| Crystal | Space group | Method | IP [eV] |
|---|---|---|---|
| Ta29AsN50 (010) surface | Amm2 | r2SCAN meta-GGA | 5.04 |